At the DFT (LDA) level, WMoS3O (P1) (remark: doubtful: the cells may differ in a second way, such as a distortion that only some of them made, so their differences needn't come from the stated change) shows a density of states within about 0.4 eV of the Fermi energy of 0.341 states/eV per atom.
At the LAK level, Co8SiGe3 (P-6m2) (at 2.5 GPa) shows a density of states within about 0.4 eV of the Fermi energy of 0.857 states/eV per atom.
According to DFT (PBE), Co6TiSiGe5 (P6mm) (+0.75% uniaxial strain along [0001]) has a density of states within about 0.4 eV of the Fermi energy of 0.739 states/eV per atom, a spin polarization ratio near the Fermi energy of -1.25 % and a highest spin moment of any atom of 0.221 Bohr magnetons.
According to DFT (PBEsol), η-MgZn2 (P63/mmc) (remark: doubtful) has a density of states within about 0.4 eV of the Fermi energy of 0.263 states/eV per atom.
At the DFT (PBEsol) level, WVC2 (P3m1) (on the lattice of WSiC2) shows a density of states within about 0.4 eV of the Fermi energy of 0.502 states/eV per atom.
At the DFT (PBE) level, Ba2Ti2Fe2As4O (I4/mmm) (+2.4% biaxial strain in the (001) plane) (remark: doubtful) shows a density of states within about 0.4 eV of the Fermi energy of 0.721 states/eV per atom, a strain energy per atom of 12.64 meV atom⁻¹ and an average of the two in-plane principal stresses (tension taken as positive) of 4.212 GPa.
According to WC, Ti3MoS7Se (P3m1) has a density of states within about 0.4 eV of the Fermi energy of 0.336 states/eV per atom.
According to DFT (PBEsol), RuCo3NiSi10 (Cm) (+2% uniaxial strain along [010]) has a density of states within about 0.4 eV of the Fermi energy of 0.362 states/eV per atom, a strain energy per atom of 2.693 meV atom⁻¹ and a uniaxial tensile stress (negative in compression) of 3.410 GPa.